Calculated properties

At the r2SCAN level, YNi₁₁Si (C2/m) shows a 4d-projected electron count per Y site in the occupied bands of 2.3, a centre of gravity of the occupied Y 4d states with respect to the Fermi energy of -3.03 eV, a 3d-projected electron count per Ni site in the occupied bands of 8.8, a centre of gravity of the occupied Ni 3d states with respect to the Fermi energy of -2.20 eV, a 3p-projected electron count per Si site in the occupied bands of 3.2 and a centre of gravity of the occupied Si 3p states with respect to the Fermi energy of -4.85 eV. At the r2SCAN+rVV10 level, NaCa₂ScBr₈ (P2/m) shows a hole effective mass at 21 degrees from the crystallographic a direction of 2.1 m_e, an effective hole mass along a direction tilted 21° from the normal to the a–b plane of 4.0 m_e and a mh* (∥ b) of 6.0 m_e. At the r2SCAN level, TlYHgF₆ (P312) shows an atomic volume of 19.8 Å^3/atom. At the r2SCAN level, Pa₃As₄ (I4̄3d) shows a Pa magnetic moment of 0.73 Bohr magnetons and an As magnetic moment of -0.05 Bohr magnetons. At the r2SCAN level, Sr₃Ga₂Si₂ (Immm) shows a 4s-projected electron count per Ga site in the occupied bands of 1.2, a centre of gravity of the occupied Ga 4s states with respect to the Fermi energy of -7.00 eV, a 4p-projected electron count per Ga site in the occupied bands of 2.6, a centre of gravity of the occupied Ga 4p states with respect to the Fermi energy of -2.83 eV, a 3p-projected electron count per Si site in the occupied bands of 3.7 and a centre of gravity of the occupied Si 3p states with respect to the Fermi energy of -2.10 eV. At the r2SCAN level, ThFeAsN (P4/nmm) shows an energy offset ΔE to the next same-spin valence band of 0.65 eV. According to r2SCAN+rVV10 shifted to the HSE06 gap, Fr₂CrSe₂ (Ibam) has a refractive index for 589 nm light polarised parallel to the a-axis of 2.19, a b-axis refractive index at 589 nm of 2.33 and a RI at 589 nm (along c) of 2.34. According to r2SCAN, Pd4Cu3Sb2 (C2/m) has a product of resistivity and electron mean free path along the least favourable axis of 16.0 ×10⁻¹⁶ Ω m². According to r2SCAN, Ag₃Zn (P6₃/mmc) (remark: metallic, and in good metals electrons carry most of the heat) has an electron thermal conductivity ke at room temperature (WF law) of 140 W/m-K, a ratio of bulk to shear moduli (K/G) of 4.47, a longitudinal elastic wave velocity (vl) of 3.72 km s⁻¹, a transverse speed of sound of 1.54 km s⁻¹, a mean sound velocity vm of 1.75 km s⁻¹, a Debye temperature TD of 204 K and a κph,min of 0.59 W/m-K. At the r2SCAN level, FePd₂Te₂ (Ibam) shows a D(EF) with spin-orbit interaction of 0.44 per eV per atom. At the r2SCAN shifted to the HSE06 gap level, BaZn₂(PO₄)₂ (P2₁/c) shows a direct absorption onset at α = 1 μm⁻¹ of 6.80 eV, a calculated absorption onset relative to the band gap of 0.68 eV, a direct absorption onset at α = 10 μm⁻¹ of 7.65 eV, an absorption coefficient at 589 nm from direct transitions of 0.00 per μm and a theoretical maximum power conversion efficiency of a 0.5 μm thick solar cell from direct absorption of 0.0 %. At the r2SCAN level, Sr₂Zn₆Sn₃ (P6̄2m) shows an electronic density of states at the Fermi level N(EF) of 0.20 per eV per atom. According to r2SCAN, Fe₅Co (P3̄m1) has an orbital-resolved DOS at EF for Fe 3d (eV⁻¹ per Fe atom) of 0.62 and an orbital-resolved DOS at EF for Co 3d (eV⁻¹ per Co atom) of 0.30. At the r2SCAN level, Mg₃Ir₂Cu (Cmmm) shows an elastic stiffness constant C11 of 234 GPa, an elastic stiffness constant C12 of 52.3 GPa, an elastic stiffness constant C13 of 101 GPa, an elastic stiffness constant C22 of 223 GPa, an elastic stiffness constant C23 of 99.1 GPa and an elastic stiffness constant C33 of 193 GPa. At the r2SCAN level, MnAs4 (C2/m) shows an electronic density of states at the Fermi level N(EF) of 0.40 per eV per atom. According to r2SCAN, Ca₃Pd₂Zn₂P₄ (P3̄m1) has a Zn-site Vzz of 0.87 ×10²¹ V/m², an asymmetry parameter η of the Zn EFG tensor of 0.00, a Zn NQCC (absolute value) of 2.58 MHz and a Zn NQR frequency ν_NQR (highest line) of 0.773 MHz. At the r2SCAN+U shifted to the HSE06 gap level, ScVO3 (R-3) shows a n⊥c (λ = 589 nm) of 2.28 and a RI at 589 nm (along c) of 2.13. According to r2SCAN, WPd6Al (P4/mmm) has an average Bader volume of W of 13.9 Å³, an average Bader volume of Pd of 15.9 Å³ and an average Bader volume of Al of 8.1 Å³. At the r2SCAN level, SrRhSbO₆ (P312) shows an incompressibility of 101 GPa. According to r2SCAN, TiCoNiIn (F-43m) has an atomic volume of 14.1 Å^3/atom. According to r2SCAN, La2ScAg2 (P4/mbm) has an elastic stiffness constant C11 of 62.8 GPa, an elastic stiffness constant C12 of 54.1 GPa, an elastic stiffness constant C13 of 46.3 GPa, an elastic stiffness constant C33 of 71.9 GPa, an elastic stiffness constant C44 of 22.2 GPa and an elastic stiffness constant C66 of 15.7 GPa. At the r2SCAN level, the 193Ir Mössbauer resonance in La₄Ni₃Ir (Pmm2) shows a δ(Ir) relative to metallic Ir of 2.57 mm/s. According to r2SCAN, SrHfZr₂N₄ (R3m) has an imaginary part of the interband dielectric function at 3 eV of 1.8 and an imaginary part of the interband dielectric function at 5 eV of 4.9. According to r2SCAN, RaUSi₂O₈ (Cmcm) has an E above hull of 0.0 meV atom⁻¹, an energy of cohesion of 6.47 eV per atom, a crystallographic density Dx of 5.89 g/cm3 and a formation energy per atom including spin-orbit coupling of -3.234 eV per atom. According to r2SCAN, IrAl₃ (P4₂/mnm) has a nearest-neighbour bond length d(Ir–Al) of 2.43 Å. At the r2SCAN level, Rb₂AuPuO₆ (I4/mmm) shows an E above hull of 22 meV atom⁻¹, an energy of cohesion of 4.30 eV per atom, a crystallographic density Dx of 7.20 g/cm3 and a formation energy per atom including spin-orbit coupling of -1.847 eV per atom. At the r2SCAN level, Sc3FeAl3Sn2 (P-62m) shows a plasma frequency of 0.63 eV, a vF,rms of 1.93 ×10⁵ m/s, an electrical resistivity times electron MFP of 285 ×10⁻¹⁶ Ω m², a minimum plasma frequency of 0.56 eV, a maximum plasma frequency of 0.74 eV and a resistivity–mean free path product along the best axis of 205 ×10⁻¹⁶ Ω m². According to r2SCAN+rVV10, Ba4PbBr3 (I4/mmm) has an atomic volume of 39.0 Å^3/atom. According to r2SCAN, LaRhBN (P4/nmm) (remark: metallic, and in good metals electrons carry most of the heat) has an electron thermal conductivity ke at room temperature (WF law) of 41 W/m-K, a ratio of bulk to shear moduli (K/G) of 2.38, a longitudinal elastic wave velocity (vl) of 5.87 km s⁻¹, a transverse speed of sound of 3.05 km s⁻¹, a mean sound velocity vm of 3.41 km s⁻¹, a Debye temperature TD of 420 K and a κph,min of 1.1 W/m-K. At the r2SCAN level, ScFe2Pd8 (C2/m) shows an electronic density of states at the Fermi level N(EF) of 0.50 per eV per atom. According to r2SCAN shifted to the HSE06 gap, CaPu₄O₁₂ (C2/m) has an index of refraction at 589 nm for light polarized 5° from the c-axis of 2.33, a b-axis refractive index at 589 nm of 2.86 and a n (λ = 589 nm, E nearly ⊥ bc) of 3.08. At the r2SCAN level, Sc4TiGa5 (P4/mmm) shows a plasma frequency of 3.20 eV, a vF,rms of 4.45 ×10⁵ m/s, an electrical resistivity times electron MFP of 25.5 ×10⁻¹⁶ Ω m², a minimum plasma frequency of 2.59 eV, a maximum plasma frequency of 3.47 eV and a resistivity–mean free path product along the best axis of 21.3 ×10⁻¹⁶ Ω m².